When H at an interstitial site paired with Ga-site Al in wurtzite gallium(III) nitride (No. 186) (Cs geometry, charge q = -1) is calculated with PBEsol at r2SCAN's lattice, the length of the defect's Al-H bond is 1.779 angstrom.
When the formation of Mo((CH3)3CN)* and CH3C(CH2)(CH3)N* from the adsorbed Mo(CH3C(CH2)(CH3)N)((CH3)3CN) complex on Mo(321) is calculated with r2SCAN+rVV10//rev-vdW-DF2 (remark: this method puts whole depositions too far uphill), the reaction energy with each species adsorbed separately is 0.30 eV.
We ran HSE06 on r2SCAN geometries on a Zn atom (bonded to 4 O at 1.92 to 2.06 Å) in InGaZnO4 (amorphous, low density, 5.24 g/cm³) (pristine, quenched model 2) (remark: such values missed their lab check; a learned potential made the glass) and found that its ⁶⁷Zn quadrupolar coupling constant C_Q is -27.2 MHz.
We ran r2SCAN+rVV10 on the reaction O-H* + O-W(NtBu)2(NMe2)* → (O)2W(NtBu)2* + HNMe2 (later ligand exchange; following O-H* + W(NtBu)2(NMe2)2 → O-W(NtBu)2(NMe2)* + HNMe2; the grafted W is bonded to one O of the surface) on OH-terminated amorphous SiO2 (4.1 OH/nm²) (periodic surface cell, 1.45 nm²) (remark: one patch of a glass that a learned potential made) and found that its d(H–N) at the TS (bond formed) is 1.11 angstrom, its d(W–O) at the TS (bond formed) is 3.01 angstrom, its TS bond length of the O–H bond that is cleaved is 1.42 angstrom, its TS bond length of the W–N bond that is cleaved is 2.12 angstrom and its lower limit of the transition-state imaginary frequency is 64 cm-1.
When the gas-phase ion-pair formation e⁻ + TiH(NHMe)3 → TiH(NHMe)2⁻ + NHMe⁺ (rearranged) + e⁻ is calculated with ωB97M-V//ωB97X-D3(BJ) (remark: not checked against measurements), the 0 K thermochemical threshold energy is 9.20 eV.
When the ligand transfer F* + SiHCl(CH3)2 → Cl* + SiHF(CH3)2, which hands Cl to a top Ga atom (originally bonded to 3 F and 2 O) on fluorinated β-Ga2O3 (010) surface with an F coverage of 11.6 nm⁻² (1.37 nm^2 surface supercell) is calculated with HSE06-D3(BJ)//r2SCAN+rVV10 (remark: not checked against measurements; includes a rearrangement after desorption; the ligand ends on another atom; the surface is metastable, as it has a lower form), the energy change on desorption of the gaseous product is -0.23 eV.
When the gas-phase dissociative electron attachment e⁻ + Ga(acac) → Ga⁻ + acac (acac: acetylacetonato) is calculated with CCSD(T)//ωB97X-D3(BJ) (remark: not checked against measurements; an atom's spin-orbit lowering may be too small), the 0 K thermochemical threshold energy is 4.07 eV.
We ran r2SCAN-D4//ωB97X-D3(BJ) on the gas-phase dissociative ionization e⁻ + Hf(vinyl)(OMe)3 → Hf(vinyl)(OMe)2⁺ + OCH3 + 2 e⁻ (remark: not checked against measurements) and found that its 0 K thermochemical threshold energy is 10.78 eV.
When the reaction dmap* → CH3N(CH2)CH2CH(CH3)O* + H* on Ni-terminated δ-Ni2Si(100) (axes b < a < c) (dmap: 1-dimethylamino-2-propoxide) is calculated with harmonic transition-state theory on rev-vdW-DF2 (remark: this method missed its lab check on barriers), the log10(k_f/s⁻¹) at 200 °C is 3.4, the log10(k_f/s⁻¹) at 300 °C is 5.0, the log10(k_f/s⁻¹) at 400 °C is 6.2 and the log10(k_rev/s⁻¹) at 300 °C, per site at unit coverages is 7.3.
We ran PBE0-D3(BJ)//ωB97X-D3(BJ) on the gas-phase electron-impact dissociative ionization e + SeCl(SH) → Se(SH)⁺ + Cl + 2e (remark: not checked against measurements; a ground state's spin is unsure) and found that its 0 K thermochemical threshold energy is 11.48 eV.
We ran r2SCAN-D4//ωB97X-D3(BJ) on the gas-phase dissociative electron attachment e⁻ + MoO2Cl(OiPr) → MoO2Cl⁻ + OiPr (remark: not checked against measurements; a ground state's spin is unsure) and found that its 0 K thermochemical threshold energy is 2.00 eV.
We ran B2GP-PLYP-D3(BJ)//ωB97X-D3(BJ) on the electron-attachment-induced cleavage of vapor-phase C2HF into neutral C2F and the atomic hydrogen anion (parent molecule: fluoroacetylene) (remark: not checked against measurements) and found that its 0 K thermochemical threshold energy is 5.24 eV.
We ran RPBE//rev-vdW-DF2 on CH3CH(CH3)NCHCNC(CH2)CH3/Ni(111) (remark: the same calculation in rev-vdW-DF2 missed its lab check) and found that its formation energy w.r.t. CH4(g) + NH3(g) + H2(g) is 10.84 eV.
When one Xe atom in amorphous SiCN:H dielectric whose H atomic fraction is 39% (represented by Si36N22C28H54) (TS structure at the bottleneck window of one cell, a ring made up of 13 Si, 10 C and 3 N, centered 1.63 Å from the nearest atom of the guest-free glass, shortest contact r(Xe···H) = 2.60 Å) is calculated with r2SCAN+rVV10 (remark: the glass is a bond-switching model), the highest harmonic normal-mode frequency of the gas species with the glass network fixed is 130 cm-1 and the 2nd highest harmonic frequency of the guest (host atoms fixed) is 100 cm-1.
We ran HSE06 on wurtzite GaN alloyed with Sr and Ge at 8.33% and 8.33% of the cation sites, respectively (zero stress, one Ga40Sr4Ge4N48 special quasirandom structure (SQS)) (remark: not checked against measurements) and found that its basal-plane static dielectric constant at fixed strain is 10.07 and its c-axis static dielectric constant, strain-clamped is 11.35.
When the V_Al–C complex in platinum dialuminide (PtAl2) (No. 225) (C coordinated by 4 Al and 1 Pt, host Pt displaced from the lattice sites) is calculated with r2SCAN+rVV10 on rescaled r2SCAN geometries (remark: not checked against measurements; a lower, broken-up form of the interstitial isn't counted), the interstitial C–vacancy binding energy without zero-point correction (positive = attractive) is 1.18 eV and the trapping energy of interstitial carbon at the vacancy (positive if trapping is favourable, including r2SCAN zero-point energy) is 1.19 eV.
We ran PBEsol on Ni-site Y in beta-nickel monoaluminide (remark: not checked against measurements) and found that its formation energy relative to the unstrained crystal at -1.5% hydrostatic volume strain is 339 meV, its formation energy relative to the unstrained crystal at +1.5% hydrostatic volume strain is -331 meV, its strain-induced change in formation energy, (001) biaxial strain of -2% is 225 meV, its strain-induced change in formation energy, (001) biaxial strain of +2% is -410 meV, its change in defect formation energy at -1% strain under uniaxial stress along [100] is 37 meV and its change in defect formation energy at +1% strain under uniaxial stress along [100] is -57 meV.
We ran r2SCAN on r2SCAN+rVV10 geometries on a Cl atom (bonded to Hf; accepting an H bond from N; one of 3 alike) of intact adsorbed HfCl4 on β-Si3N4(0001) surface with 6.0 NH2 and 6.0 NH groups per nm² (adsorbed at an areal density of 0.67/nm²) and found that its ground-state Bader charge of Cl is -0.64 e, its Bader charge on Cl in the core-hole state, including the charge of the hole is 0.07 e, its increase in the adsorbate's Bader electron population with the core hole (an overestimate of the charge transfer) is 0.11 and its range (max − min) of Cl 2p3/2 shifts over like atoms in the initial-state approximation is 0.13 eV.
We ran r2SCAN+rVV10 on initially clean Ge(100)-p(2×2) with buckled dimers after adsorption of 9.4 N atoms per nm² (1.28 nm^2 surface supercell) (remark: a rebuilt layer, which a real surface needn't reach; from a provisional projection) and found that its mean ICOHP per N–Ge bond for added N coordinated to 3 Ge and lying more than 0.6 Å below at least one of them is -6.82 eV and its average N-Ge bond order (ICOBI) for added N bonded to 3 Ge (at least one of them more than 0.6 Å above the N) is 0.85.
When an N atom (bonded to 1 Al at 1.90 Å and 3 Ga at 1.92 to 1.99 Å; 2.3 Å from the defect's centre; 6.2 Å into the Al0.25Ga0.75N from the interface at the Ga face (0001) of GaN) at interstitial H (charge -1; 4.8 Å into the Al0.25Ga0.75N from the interface at the Ga face (0001) of GaN) in a stack of Al0.25Ga0.75N/GaN(0001) with the Al0.25Ga0.75N coherently strained to the substrate is calculated with r2SCAN ΔSCF on HSE06 geometries (remark: atoms' shifts narrowly missed their lab check; one small model of the interface; the alloy is an ordered stand-in; includes this model's interface dipole), the N 1s core-level shift relative to the mean binding energy inside defect-free GaN is -0.59 eV.
We ran r2SCAN with half a core hole on an O atom (neighbours Ga at 2.02 Å (which has 5 O), In at 2.07 Å (5 O), In at 2.10 Å (5 O)) in amorphous InGaO_x (In/Ga = 1/1) (quenched sample no. 1, free of defects, convolved with a 1 eV broadening function, energies calibrated on the observed peak of ZnO) (remark: such values missed their lab check; a learned potential made the glass) and found that its oxygen K-edge XAS onset (0.25 Mb cross-section threshold) is 530.73 eV, its O K-edge XAS centroid (528–548 eV) is 538.54 eV, its O K-edge NEXAFS peak position (1st of 5) is 533.2 eV, its position of the 2nd of 5 oxygen K-edge absorption peaks is 535.1 eV, its oxygen K-edge NEXAFS peak position (3rd peak out of 5) is 537.4 eV and its energy of the 4th of 5 peaks in the oxygen K-edge X-ray absorption spectrum is 539.3 eV.
When CH3CHCH_ads → CH3CHC_ads + H_ads on aluminum-terminated theta-phase CuAl2(001) is calculated with optB88-vdW//rev-vdW-DF2 (remark: not checked against measurements), the reaction energy with each species adsorbed separately is 0.72 eV.
We ran ωB97X-D3(BJ) on the product complex of the gas-phase ligand exchange MoCl5 + Zn(C2H5)2 → Mo(C2H5)Cl4 + Zn(C2H5)Cl (doublet) and found that its distance between the Zn and Cl atoms that become bonded in the reaction is 2.37 angstrom and its MBO(Zn–Cl) for the bond formed during the reaction is 0.44.
When the gas-phase reaction Zr(NMe2)2(OiPr)2 → Zr(NMe2)(OiPr)2 + NMe2 is calculated with a collision-limit estimate on CCSD(T)//PBE0-D3(BJ) (remark: not checked against measurements), the log10 of the upper-bound first-order rate constant (s⁻¹) in the high-pressure limit at 200 °C is -20.1, the log10 of the upper-bound first-order rate constant (s⁻¹) in the high-pressure limit at 300 °C is -13.1 and the log10 of the upper-bound first-order rate constant (s⁻¹) in the high-pressure limit at 400 °C is -8.2.
We ran DD-PBE0 on amorphous indium-titanium oxide with a cation ratio of In:Ti = 5:1 (remark: a learned potential made the glass; not checked against measurements) and found that its optical dielectric constant is 4.17.
When Al(CH3)2Cl adsorbed on Al-terminated γ-TiAl(110) precovered with 8.8 Cl per nm² (1.37 nm² cell) is calculated with r2SCAN+rVV10//rev-vdW-DF2 (remark: the same calculation in rev-vdW-DF2 missed its lab check on clean surfaces; the surface itself rearranges; the layer rearranges into a lower form than its reference; an adsorbed state may be short-lived; the search may have missed a lower arrangement of the layer; may include a further rebuilding of the surface; the layer is metastable; the slab's lower magnetic state isn't used; it binds differently on the clean surface), the ΔΔE_ads vs. clean surface (positive = weaker binding) is 1.10 eV.
When the reaction Si-H* + HfI4 → Si-HfI3* + HI (ligand exchange on a hydrogen-ended surface) on H-passivated Si(100)-(2×1), each dimer atom bonded to one H (periodic surface cell, 1.18 nm²) is calculated with transition-state theory on rev-vdW-DF2//r2SCAN+rVV10 (remark: not checked against measurements), the log10 of the gas-surface reaction rate in s⁻¹ per free site at a reactant gas pressure of 1 Torr and 100 °C is -15.6, the log10 of the gas-surface reaction rate in s⁻¹ per free site at a reactant gas pressure of 1 Torr and 200 °C is -12.1, the log10 of the gas-surface reaction rate in s⁻¹ per free site at a reactant gas pressure of 1 Torr and 300 °C is -9.8, the log10 of the gas-surface reaction rate in s⁻¹ per free site at a reactant gas pressure of 1 Torr and 400 °C is -8.2, the lg(k/s⁻¹), adsorbed state → TS, at 100 °C is -8.1 and the lg(k/s⁻¹), adsorbed state → TS, at 200 °C is -3.6.
We ran r²SCAN on H at the coincidence interface of Mo(110) with Si-terminated 3C-SiC(111) (most stable interstitial site, one solute atom per 0.84 nm², matched at 6:5 surface cells, rotated by 19.5°, SiC strained by 2.3% and 0.2%) (remark: not checked against measurements; an idealized interface, with no sites tried inside the SiC) and found that its E_seg vs. interstitial solute in bulk Mo (E_seg < 0: segregation favored) is -0.75 eV.
When Fe-doped antipolar orthorhombic Pbca HfO2 with 12.5% Fe on the cation sites and 3.12% charge-compensating O vacancies on the O sites (zero stress, one Hf28Fe4O62 special quasirandom structure (SQS)) is calculated with HSE06 on r2SCAN+rVV10 geometries (remark: not checked against measurements; an electronic state is unsure), the highest occupied level relative to that of the polar Pca2_1 phase, aligned at the anions is -0.24 eV and the ΔE_CBM vs polar Pca21 phase (anion alignment) is 0.04 eV.
When LiPdAl2 (No. 225) (r2SCAN lattice parameters and atomic positions) is calculated with r²SCAN, the specific Sharvin conductance, (001) plane is 0.669 ×10¹⁵ S/m², the specific Sharvin conductance, (110) plane is 0.681 ×10¹⁵ S/m² and the specific Sharvin conductance, (111) plane is 0.725 ×10¹⁵ S/m².
We ran a collision-limit estimate on PBE0-D3(BJ) on the gas-phase reaction Sn(OH)2 → Sn(OH) + OH (remark: not checked against measurements) and found that its log10 of the upper-bound first-order rate constant (s⁻¹) in the high-pressure limit at 200 °C is -25.4, its log10 of the upper-bound first-order rate constant (s⁻¹) in the high-pressure limit at 300 °C is -17.9 and its log10 of the upper-bound first-order rate constant (s⁻¹) in the high-pressure limit at 400 °C is -12.7.
We ran B2GP-PLYP-D3(BJ)//ωB97X-D3(BJ) on gaseous BMe(OH)2 (name: dihydroxy(methyl)borane) (remark: not checked against measurements) and found that its first vertical ionization energy is 11.99 eV and its adiabatic ionization energy (AIE) is 10.48 eV.